Computed values

crystal, space group, functional, remark, result
CsAuSe2, "P4/mbm, No. 127", r²SCAN+rVV10, -, average electron effective mass 0.60 m0
MgInGaSe4, "I-4, No. 82", r²SCAN+rVV10, -, V_zz at the Se nucleus -20.4 ×10²¹ V/m²; η_Q(Se) 0.71
BaSc4In5, "P4/mmm, No. 123", r2SCAN, "metallic, and in good metals electrons carry most of the heat", K/μ 2.58; longitudinal speed of sound 3.82 km s⁻¹; speed of sound (transverse waves) 1.93 km s⁻¹; Debye velocity 2.16 km s⁻¹; θ_D 220 K; minimum lattice thermal conductivity 0.50 W m-1 K-1
Sr8Sn2Si, "C2/m, No. 12", r2SCAN, -, logarithmic derivative of the magnetic moment with respect to volume -0.19; bulk modulus −V(∂P/∂V) 21.5 GPa
Zn6As5, R-3c, r2SCAN, -, (ρλ)_max (worst transport axis) 31.0 ×10⁻¹⁶ Ω m²
NaPbInTe3, P21/m, r²SCAN+rVV10, -, average Bader volume of Na 11.0 Å³; average Bader volume of Pb 28.0 Å³; average Bader volume of In 23.7 Å³; average Bader volume of Te 49.2 Å³
RbLiCdS2, I-4m2, r²SCAN+rVV10, -, formation enthalpy -1.24 eV atom⁻¹
CsMgRuCl6, "P312, No. 149", r²SCAN+rVV10 shifted to the HSE06 gap, -, ordinary index n_o at 589 nm (E ⊥ c) 1.84; refractive index for 589 nm light polarised parallel to the c-axis 1.79